Calculated properties

* Ba2GaNbO6 [Fm-3m]: r²SCAN vibrational free energy (50 K) 57 meV/atom, vibrational free energy (100 K) 56 meV/atom, vibrational free energy (200 K) 45 meV/atom, vibrational free energy (298 K) 27 meV/atom, vibrational free energy (600 K) -69 meV/atom, vibrational free energy (1000 K) -251 meV/atom
* triclinic CsRe(H₃PO₄)(HPO₄)₂ [P-1]: r²SCAN vibrational free energy (50 K) 136 meV/atom, vibrational free energy (100 K) 134 meV/atom, vibrational free energy (200 K) 125 meV/atom, vibrational free energy (298 K) 111 meV/atom, vibrational free energy (600 K) 41 meV/atom, vibrational free energy (1000 K) -98 meV/atom
* orthorhombic CsCuO [Cmcm]: r2SCAN+rVV10 vibrational free energy (50 K) 38 meV/atom, vibrational free energy (100 K) 31 meV/atom, vibrational free energy (200 K) 6 meV/atom, vibrational free energy (298 K) -28 meV/atom, vibrational free energy (600 K) -174 meV/atom, vibrational free energy (1000 K) -425 meV/atom
* AgSbP2S6 [P-1]: r2SCAN+rVV10 vibrational free energy (50 K) 44 meV/atom, vibrational free energy (100 K) 40 meV/atom, vibrational free energy (200 K) 22 meV/atom, vibrational free energy (298 K) -6 meV/atom, vibrational free energy (600 K) -129 meV/atom, vibrational free energy (1000 K) -351 meV/atom
* monoclinic CaS₃O₁₀ [P2₁/c]: r²SCAN vibrational free energy (50 K) 97 meV/atom, vibrational free energy (100 K) 95 meV/atom, vibrational free energy (200 K) 86 meV/atom, vibrational free energy (298 K) 70 meV/atom, vibrational free energy (600 K) -9 meV/atom, vibrational free energy (1000 K) -164 meV/atom
* tetragonal ErCrO₄ [I4₁/a]: r2SCAN+U vibrational free energy (50 K) 71 meV/atom, vibrational free energy (100 K) 69 meV/atom, vibrational free energy (200 K) 60 meV/atom, vibrational free energy (298 K) 44 meV/atom, vibrational free energy (600 K) -41 meV/atom, vibrational free energy (1000 K) -208 meV/atom
* monoclinic MgGaAlTe₂Se₂ [C2]: r2SCAN+rVV10 vibrational free energy (50 K) 31 meV/atom, vibrational free energy (100 K) 26 meV/atom, vibrational free energy (200 K) 4 meV/atom, vibrational free energy (298 K) -28 meV/atom, vibrational free energy (600 K) -170 meV/atom, vibrational free energy (1000 K) -417 meV/atom
* Bi2PdO4 [P4/ncc]: r²SCAN vibrational free energy (50 K) 52 meV/atom, vibrational free energy (100 K) 49 meV/atom, vibrational free energy (200 K) 35 meV/atom, vibrational free energy (298 K) 12 meV/atom, vibrational free energy (600 K) -97 meV/atom, vibrational free energy (1000 K) -299 meV/atom
* tetragonal Pt₂CuIn [P4/mmm]: r²SCAN vibrational free energy (50 K) 22 meV/atom, vibrational free energy (100 K) 17 meV/atom, vibrational free energy (200 K) -8 meV/atom, vibrational free energy (298 K) -44 meV/atom, vibrational free energy (600 K) -199 meV/atom, vibrational free energy (1000 K) -465 meV/atom
* cubic perovskite RbVF₃: r2SCAN+U vibrational free energy (50 K) 42 meV/atom, vibrational free energy (100 K) 39 meV/atom, vibrational free energy (200 K) 24 meV/atom, vibrational free energy (298 K) -1 meV/atom, vibrational free energy (600 K) -117 meV/atom, vibrational free energy (1000 K) -330 meV/atom
* adamite (Zn₂(AsO₄)(OH)): r²SCAN vibrational free energy (50 K) 96 meV/atom, vibrational free energy (100 K) 94 meV/atom, vibrational free energy (200 K) 84 meV/atom, vibrational free energy (298 K) 68 meV/atom, vibrational free energy (600 K) -15 meV/atom, vibrational free energy (1000 K) -178 meV/atom
* monoclinic IrSiTe [P2₁/c]: r²SCAN vibrational free energy (50 K) 40 meV/atom, vibrational free energy (100 K) 37 meV/atom, vibrational free energy (200 K) 22 meV/atom, vibrational free energy (298 K) -3 meV/atom, vibrational free energy (600 K) -121 meV/atom, vibrational free energy (1000 K) -335 meV/atom
* hexagonal TlGe₃TaO₉ [P-6c2]: r²SCAN vibrational free energy (50 K) 70 meV/atom, vibrational free energy (100 K) 67 meV/atom, vibrational free energy (200 K) 54 meV/atom, vibrational free energy (298 K) 33 meV/atom, vibrational free energy (600 K) -64 meV/atom, vibrational free energy (1000 K) -248 meV/atom
* hexagonal CeBr₃ (cerium bromide) [P6₃/m]: r2SCAN+U vibrational free energy (50 K) 18 meV/atom, vibrational free energy (100 K) 12 meV/atom, vibrational free energy (200 K) -17 meV/atom, vibrational free energy (298 K) -57 meV/atom, vibrational free energy (600 K) -224 meV/atom, vibrational free energy (1000 K) -506 meV/atom
* Ti5VC6 [C2/m]: r²SCAN vibrational free energy (50 K) 83 meV/atom, vibrational free energy (100 K) 83 meV/atom, vibrational free energy (200 K) 78 meV/atom, vibrational free energy (298 K) 68 meV/atom, vibrational free energy (600 K) 5 meV/atom, vibrational free energy (1000 K) -133 meV/atom
* monoclinic Ag₂AuAlF₆ [C2/m]: r²SCAN vibrational free energy (50 K) 47 meV/atom, vibrational free energy (100 K) 43 meV/atom, vibrational free energy (200 K) 26 meV/atom, vibrational free energy (298 K) 1 meV/atom, vibrational free energy (600 K) -118 meV/atom, vibrational free energy (1000 K) -333 meV/atom
* tetragonal MgInVO₄ [P4₁22]: r2SCAN+U vibrational free energy (50 K) 69 meV/atom, vibrational free energy (100 K) 68 meV/atom, vibrational free energy (200 K) 61 meV/atom, vibrational free energy (298 K) 47 meV/atom, vibrational free energy (600 K) -32 meV/atom, vibrational free energy (1000 K) -192 meV/atom
* stibioclaudetite (SbAsO3) [P21/c]: r2SCAN+rVV10 vibrational free energy (50 K) 62 meV/atom, vibrational free energy (100 K) 59 meV/atom, vibrational free energy (200 K) 46 meV/atom, vibrational free energy (298 K) 25 meV/atom, vibrational free energy (600 K) -76 meV/atom, vibrational free energy (1000 K) -264 meV/atom
* tetragonal Nd₂AlO₃N [I4mm]: r²SCAN vibrational free energy (50 K) 64 meV/atom, vibrational free energy (100 K) 63 meV/atom, vibrational free energy (200 K) 54 meV/atom, vibrational free energy (298 K) 37 meV/atom, vibrational free energy (600 K) -51 meV/atom, vibrational free energy (1000 K) -223 meV/atom
* hexagonal Zr₅Al₃N [P6₃/mcm]: r²SCAN vibrational free energy (50 K) 41 meV/atom, vibrational free energy (100 K) 38 meV/atom, vibrational free energy (200 K) 24 meV/atom, vibrational free energy (298 K) -1 meV/atom, vibrational free energy (600 K) -117 meV/atom, vibrational free energy (1000 K) -330 meV/atom
* AgCr(SO4)2 [C2/m]: r2SCAN+U vibrational free energy (50 K) 91 meV/atom, vibrational free energy (100 K) 89 meV/atom, vibrational free energy (200 K) 79 meV/atom, vibrational free energy (298 K) 62 meV/atom, vibrational free energy (600 K) -19 meV/atom, vibrational free energy (1000 K) -178 meV/atom
* YAgOTe [P4/nmm]: r²SCAN vibrational free energy (50 K) 33 meV/atom, vibrational free energy (100 K) 28 meV/atom, vibrational free energy (200 K) 6 meV/atom, vibrational free energy (298 K) -26 meV/atom, vibrational free energy (600 K) -167 meV/atom, vibrational free energy (1000 K) -412 meV/atom
* monoclinic Ag₂PbO₂ (silver plumbite) [C2/c]: r²SCAN vibrational free energy (50 K) 38 meV/atom, vibrational free energy (100 K) 32 meV/atom, vibrational free energy (200 K) 10 meV/atom, vibrational free energy (298 K) -22 meV/atom, vibrational free energy (600 K) -161 meV/atom, vibrational free energy (1000 K) -404 meV/atom
* wurtzite InSb [P63mc]: r2SCAN+rVV10 vibrational free energy (50 K) 20 meV/atom, vibrational free energy (100 K) 13 meV/atom, vibrational free energy (200 K) -16 meV/atom, vibrational free energy (298 K) -56 meV/atom, vibrational free energy (600 K) -222 meV/atom, vibrational free energy (1000 K) -503 meV/atom
* rhombohedral TlBe₂(BO₃)F₂ [R32]: r²SCAN vibrational free energy (50 K) 95 meV/atom, vibrational free energy (100 K) 92 meV/atom, vibrational free energy (200 K) 80 meV/atom, vibrational free energy (298 K) 63 meV/atom, vibrational free energy (600 K) -21 meV/atom, vibrational free energy (1000 K) -182 meV/atom
* rhombohedral CaLaAsTe [R3m]: r2SCAN+rVV10 vibrational free energy (50 K) 23 meV/atom, vibrational free energy (100 K) 17 meV/atom, vibrational free energy (200 K) -7 meV/atom, vibrational free energy (298 K) -42 meV/atom, vibrational free energy (600 K) -195 meV/atom, vibrational free energy (1000 K) -459 meV/atom
* Cu2HgGeSe3S [Cm]: r²SCAN vibrational free energy (50 K) 27 meV/atom, vibrational free energy (100 K) 21 meV/atom, vibrational free energy (200 K) -3 meV/atom, vibrational free energy (298 K) -38 meV/atom, vibrational free energy (600 K) -189 meV/atom, vibrational free energy (1000 K) -448 meV/atom
* CsCl-type barium selenide: r2SCAN+rVV10 vibrational free energy (50 K) 15 meV/atom, vibrational free energy (100 K) 7 meV/atom, vibrational free energy (200 K) -25 meV/atom, vibrational free energy (298 K) -69 meV/atom, vibrational free energy (600 K) -249 meV/atom, vibrational free energy (1000 K) -548 meV/atom
* A15 Nb₃Rh: r²SCAN vibrational free energy (50 K) 30 meV/atom, vibrational free energy (100 K) 27 meV/atom, vibrational free energy (200 K) 9 meV/atom, vibrational free energy (298 K) -20 meV/atom, vibrational free energy (600 K) -151 meV/atom, vibrational free energy (1000 K) -385 meV/atom
* monoclinic LaCuMgS₃ [P2₁/m]: r²SCAN vibrational free energy (50 K) 34 meV/atom, vibrational free energy (100 K) 31 meV/atom, vibrational free energy (200 K) 14 meV/atom, vibrational free energy (298 K) -13 meV/atom, vibrational free energy (600 K) -139 meV/atom, vibrational free energy (1000 K) -365 meV/atom
* tetragonal Cu₂MnAlSe₄ [I-4]: r²SCAN vibrational free energy (50 K) 30 meV/atom, vibrational free energy (100 K) 25 meV/atom, vibrational free energy (200 K) 4 meV/atom, vibrational free energy (298 K) -27 meV/atom, vibrational free energy (600 K) -167 meV/atom, vibrational free energy (1000 K) -412 meV/atom
* tetragonal La₂Pt₂O₅ [P4₂/m]: r²SCAN vibrational free energy (50 K) 56 meV/atom, vibrational free energy (100 K) 54 meV/atom, vibrational free energy (200 K) 42 meV/atom, vibrational free energy (298 K) 22 meV/atom, vibrational free energy (600 K) -78 meV/atom, vibrational free energy (1000 K) -266 meV/atom